| formula | space group | system | method | remark | surface energy [J/m²] |
|---|---|---|---|---|---|
| MgHg2CdTe4 | I-42m | (001) surface | r²SCAN+rVV10 | - | 0.23 |
| O₇Pb₂Y₂ | No. 227 | (111) facet | r2SCAN | may be polar | 1.03 |
| Sc₂SnTe | No. 129 | (001) facet | r2SCAN | - | 0.31 |
| In7GaS8 | Pm | (10-2) surface | r²SCAN+rVV10 | - | 0.70 |
| AlCu₂Pt₄Zn | No. 123 | (113) facet | r2SCAN | - | 1.76 |
| Mg₂SeTe | No. 122 | (102) facet | r²SCAN+rVV10 | - | 0.54 |
| FeRh | No. 129 | (101) facet | r2SCAN | - | 2.35 |
| Ge₂Ir₂Zn | No. 116 | (111) facet | r2SCAN | may be polar | 1.70 |
| RhCu2Be3 | P4/mmm | (001) surface | r2SCAN | - | 1.67 |
| LiMgMn₂Te₄ | No. 82 | (123) facet | r2SCAN | - | 0.37 |
| Ac2HfS5 | Pnma | (110) surface | r2SCAN | - | 0.72 |
| CuSnZr | No. 194 | (10-13) facet | r2SCAN | - | 1.42 |
| In₂N₁₂Sn₅Zn₅ | No. 7 | (130) facet | r²SCAN+rVV10 | may be polar | 1.70 |
| Zr3TiO8 | I-42m | (100) surface | r2SCAN | - | 1.51 |
| Au₂Nb₃Pt₃ | No. 86 | (101) facet | r2SCAN | - | 1.87 |
| MnO₄ScTi | No. 74 | (001) facet | r2SCAN | - | 1.21 |
| Cr3Ge2O7Cl3 | R3m | (10-17) surface | r²SCAN+U+rVV10 | may be polar | 0.61 |
| Bi3Mn2SbSeS7 | Cm | (001) surface, another cut | r²SCAN+rVV10 | - | 0.32 |
| Al₃GaTe₆ | No. 6 | (010) facet | r²SCAN+rVV10 | - | 0.50 |
| B₄TiW₂ | No. 51 | (001) facet | r2SCAN | - | 2.70 |
| AgSbSnTe₃ | No. 156 | (01-13) facet | r2SCAN | - | 0.27 |
| Cr₂MnO₆ | No. 136 | (110) facet | r2SCAN | - | 1.08 |
| Os₄Sc₂WZr | No. 123 | (001) facet | r2SCAN | - | 3.00 |
| La₅Si₃ | No. 193 | (10-12) facet | r2SCAN | - | 0.81 |
| Th3Tl5 | Cmcm | (111) surface | r²SCAN+rVV10 | - | 1.08 |
| BiMg₂O₆Ta | No. 146 | (01-15) facet | r2SCAN | - | 1.03 |
| Cu₂MnN₂ | No. 166 | (10-14) facet | r2SCAN | - | 0.85 |
| spinel Co₃O₄ | - | (111) facet | r²SCAN+U | - | 2.24 |
| CHg₂V₂ | No. 164 | (0001) facet | r2SCAN | - | 0.77 |
| BMn₂Pd₆ | No. 225 | (111) facet | r2SCAN | - | 1.57 |
| Au₂N₂SiTi₄ | No. 194 | (0001) facet | r2SCAN | - | 1.05 |
| Li2BiNbO6 | R3 | (0001) surface | r2SCAN | may be polar | 1.15 |